Within r²SCAN+rVV10, the (100) surface of RuNbO4 in Cmmm is found to have a work function Φ of 4.84 eV. Within r²SCAN, the (011) surface of Sc4SiTe3 in P2/c is found to have a work function Φ of 3.39 eV. The (0001) face of MgAl2Ge2 in P-3m1 was studied in r²SCAN, where its work function Φ equals 4.04 eV. The (111) face of post-spinel NaRu2O4 was studied in r²SCAN, where its work function Φ equals 4.58 eV. Within r²SCAN, the (111) face of Ac2InTe in Fm-3m is found to have a work function Φ of 3.28 eV. Within r²SCAN+rVV10, the (110) face of zirconium dodecaboride in Fm-3m is found to have a work function Φ of 4.08 eV. The (112) face of HfCuSi2 in P4/nmm was studied in r²SCAN+rVV10, where its work function Φ equals 4.54 eV. The (010) face of Cu6Al5 in Cmm2 was studied in r²SCAN, where its work function Φ equals 4.55 eV. Within r²SCAN, the (0001) surface of TmFe6Sn6 in P6/mmm is found to have a work function Φ of 4.76 eV. Within r²SCAN, the (100) surface of Nb3In in Pm-3n is found to have a work function Φ of 3.92 eV. Within r²SCAN+rVV10, the (0001) surface of AlB2 in P6/mmm is found to have a work function Φ of 4.89 eV. Within r²SCAN, the (101) surface of SrRu2B2 in Fddd is found to have a work function Φ of 3.12 eV. Within r²SCAN, the (101) face of TiRh2Sn2 in Pmmn is found to have a work function Φ of 3.83 eV. The (201) face of ScRhGe in Pnma was studied in r²SCAN+rVV10, where its work function Φ equals 4.04 eV. The (132) face of Mg2TiIr3 in Cmmm was studied in r²SCAN, where its work function Φ equals 4.51 eV. The (110) face of thorium dodecaboride in Fm-3m was studied in r²SCAN+rVV10, where its work function Φ equals 3.54 eV. Within r²SCAN, the (12-32) face of Mo7Cr in R-3m is found to have a work function Φ of 4.02 eV. The (110) surface of Fe5Al8 in I-43m was studied in r²SCAN, where its work function Φ equals 4.37 eV. The (20-21) face of Ru3Ir in P63/mmc was studied in r²SCAN, where its work function Φ equals 5.06 eV. The (0001) face of Ti3Bi2 in R-3m was studied in r²SCAN, where its work function Φ equals 4.48 eV. Within r²SCAN, the (010) face of Er3Zn7Ga4 in C2/m is found to have a work function Φ of 4.26 eV. The (3-1-21) face of Ir3Se8 in R-3 was studied in r²SCAN+rVV10, where its work function Φ equals 5.29 eV. The (111) face of PdIn in Pm-3m was studied in r²SCAN, where its work function Φ equals 4.43 eV. The (001) face of UNiGa5 in P4/mmm was studied in r²SCAN, where its work function Φ equals 4.20 eV. Within r²SCAN, the (110) face of ScHf4TaGe4 in P4/m is found to have a work function Φ of 4.18 eV. The (001) face of Ti2V2C3 in C2/m was studied in r²SCAN+rVV10, where its work function Φ equals 3.76 eV. The (112) surface of CaPtCd2 in Cmcm was studied in r²SCAN, where its work function Φ equals 3.57 eV. Within r²SCAN, the (130) surface of Cr3CN in Cmcm is found to have a work function Φ of 4.16 eV. The (01-12) face of TiMnAs2 in P-3m1 was studied in r²SCAN, where its work function Φ equals 4.58 eV. Within r²SCAN, the (101) face of zirconium diarsenide in Pnma is found to have a work function Φ of 4.04 eV. Within r²SCAN, the (110) face of Ca2GeN2 in P42/mbc is found to have a work function Φ of 3.23 eV. Within r²SCAN, the (103) face of Sc3GeSe2 in Immm is found to have a work function Φ of 3.39 eV.